First-principles data

ZrSiC₂ [P3m1]; PW91; E_f -0.10 eV atom⁻¹
MnAuFeO₄ [Pnma]; PBE+U; E_f -1.14 eV atom⁻¹